Computed values

When trigonal AsGa4N2Sb in P3m1, #156 is calculated with MACE-MPA-0 (machine-learned potential), the V/N is 18.2 Å³/atom.
When tetragonal strontium iron platinum phosphide SrFePtP2 in I-4m2, #119 is calculated with vdW-DF3-opt2, the V/N is 17.7 Å³/atom.